Calculated properties

LuNi2Ga2C (I4/mmm); optB88-vdW; calculated band gap 0.00 eV